Calculated properties

Q: What does r²SCAN give for V₂MnCo₃Ga₂ (space group Pn-3m, no. 224)?
A: The colour CIELAB (L*) is 82, the colour CIELAB (a*) is -5, the colour CIELAB (b*) is -2 and the colour CIELAB (C*) is 5.

Task: estimate the r²SCAN result for ZnGaAl₄ (space group Cmcm, no. 63).
Answer: colour CIELAB (L*) 94, colour CIELAB (a*) 0.00, colour CIELAB (b*) -2 and colour CIELAB (C*) 2